Computed values

crystal & symmetry & theory & result \\
\hline
La2 Te1 & Cmcm, orthorhombic & r²SCAN+rVV10 & real part ε_1 of the complex permittivity for 633 nm light -5.0; imaginary part of the relative permittivity at 633 nm 12 \\
VTcSe4 & Cm & r²SCAN+rVV10 & average interband ε₂ between 800 and 2500 nm 14 \\
Ir1 Ni4 Sc5 & P4/mmm, tetragonal & r²SCAN & avg. Bader charge (Sc) 1.52 e; avg. Bader charge (Ni) -1.45 e; avg. Bader charge (Ir) -1.79 e \\
SrPt2Zn5 & Immm & r²SCAN & Pt–Zn nearest-neighbor distance 2.46 Å; Sr–Pt nearest-neighbor distance 3.24 Å \\
ordered CdSnAs₁.₅P₀.₅ & C2, monoclinic & r²SCAN+rVV10 & shear modulus 26.8 GPa; E-modulus 70.0 GPa; Poisson ratio (ν) 0.31; crystallographic density D_x 5.47 g cm⁻³; bulk modulus 60.0 GPa; universal anisotropy index A^U 0.77 \\
Co1 Ga1 Se3 & Pnma, orthorhombic & r²SCAN & CBM effective mass 1.60 mₑ \\
La2YP2 & P4/mbm & r²SCAN+rVV10 & magnetic moment per atom 0.09 μB/atom \\
Ir1 O12 Pu3 Rb2 & C2, monoclinic & r²SCAN & calculated fundamental gap including spin–orbit effects 0.00 eV \\